compound & space group & method & calculated minimum direct band gap [eV] \\
\hline
Cd3MgSn2O8 & Pm & PBE0@PBE & 3.146 \\